The reaction Si-N + HCl → Si-Cl + H-N of one molecule with one Si-N bond in glassy Si4O5N2 (at one 1.84 Å bond picked for a low product, with the attacked Si bonded to 3 O and 1 N, and the leaving N to 3 Si at angles of 110° and 142° to the bond, with the molecule beside it, before it reacts) was studied in r2SCAN+rVV10 (remark: a learned potential made the glass), where its Si–N distance for the scissile bond (attacked to departing atom) equals 1.96 Å, its Si···Cl separation of the attacked centre and the guest molecule's Cl equals 2.44 Å, its distance between the Cl of the molecule and the transferred H equals 1.30 Å and its distance d(N–H) between the leaving and transferred atoms equals 2.89 Å.